Computed values

Crystal & System & Functional & Remark & C_Q(⁷¹Ga) [MHz] & Quadrupolar asymmetry parameter ηQ \\
\hline
amorphous gallium zinc oxide with an atomic Ga:Zn ratio of 2:1 & Ga atom (with a share of the trapped electrons; neighbours O at 1.89, 1.90 and 1.99 Å; nearest metal Zn at 2.43 Å; 3.12 Å from the defect) at interstitial H (charge -1; as a hydroxyl; nearest metals Ga at 2.4 Å, Zn at 2.7 Å, Ga at 2.8 Å, Ga at 3.0 Å and Ga at 3.0 Å) & LAK on r²SCAN geometries & such values missed their lab check; a learned potential made the glass; metals trap two of the electrons & -23.3 & 0.58 \\
amorphous In-Ga oxide (In:Ga = 1:5) & Ga atom (bonded to 4 O at 1.80 to 1.89 Å), defect-free, quenched sample 3 & r2SCAN meta-GGA & such values missed their lab check; a learned potential made the glass & 17.6 & 0.75 \\
amorphous gallium zinc oxide with an atomic Ga:Zn ratio of 5:1 & Ga atom (bonded to 4 O at 1.75 to 1.91 Å), sample 4, generated by quenching, no defect introduced & r2SCAN meta-GGA & such values missed their lab check; a learned potential made the glass & -25.9 & 0.44 \\